Calculated properties

| Compound | Symmetry | System | Functional | Remark | Result | experiment |
|---|---|---|---|---|---|---|
| In₂GaAl₂BAs₆ | P1 | P1 chemical order, 55% hetero-pairs | r2SCAN | - | formation enthalpy -0.3 eV/atom | - |
| InAl₆P₂As₅ | Imm2 | - | PET-OMAD-S (machine-learned potential) | - | Debye temperature derived from elastic moduli 362.6 K | - |
| Mg3Ga2O6 | R3m | - | MACE-MPA-0 (machine-learned potential) | without LO-TO splitting | ω_max(Γ) 615 cm⁻¹ | - |
| RhPdNi2Ge2 | P4mm | - | vdW-DF-cx | - | DOS within ~0.2 eV of E_F 0.398 states/eV per atom | - |
| Pd₆Si | P4/mmm | at 6 GPa | r²SCAN+SOC | - | DOS within ~0.2 eV of E_F 0.477 states/eV per atom | - |
| A-La₂O₃ | - | - | PBEsol | - | theoretical density 6.778 g cm⁻³; mean nearest-neighbour distance 2.419 Å; cell length a 3.906 Å; c-axis length 6.041 Å; average distance from the La site to its 7 nearest neighbors 2.509 Å | density 6.51 g/cm³ (hexagonal, X-ray), a = 3.938, c = 6.136 Å (hexagonal, precipitate in Ti alloy) |
| Na₂NiH₄ | I4/mmm | - | PET-OMat-S (machine-learned potential) | - | lowest q = 0 optical phonon frequency ν_opt (minus sign if imaginary) 169.3 cm⁻¹ | - |
| Ta₃Nb₄Co₆ | R3̄m | - | PBEsol | - | formation enthalpy -0.2 eV/atom | - |
| CdHg3Zn4S8 | P3m1 | - | SevenNet-0 (machine-learned potential) | - | Hill-averaged shear modulus G_H 18.66 GPa; Young's modulus (Voigt–Reuss–Hill average) 50.46 GPa; elastic modulus C11 81.90 GPa; elastic modulus C12 46.45 GPa; elastic modulus C13 38.34 GPa; elastic modulus C33 102.4 GPa | - |
| Pt₄MgGa₅ | Cm | uniaxially strained by +1% along [001] | MS-B86bl | - | DOS within ~0.2 eV of E_F 0.257 states/eV per atom | - |
| Ca₂PdIrIn | Pmmn | Pmmn chemical order, 100% hetero-pairs | PBEsol | - | DOS within ~0.4 eV of E_F 0.460 states/eV per atom; E − E(Pmmn order, 0% unlike pairs) 16.15 meV per atom | - |
| Co2Pd2Ni3 | Cm | +3% shear strain between [010] and [100] | r2SCAN | - | total magnetic moment per atom 1.0 μB/atom | - |